Calculations on LiC in Immm (external pressure of 8 GPa) with r2SCAN yield a d_max from C to its first coordination shell of 1.245 Å and a relative volume change of -13.64 %.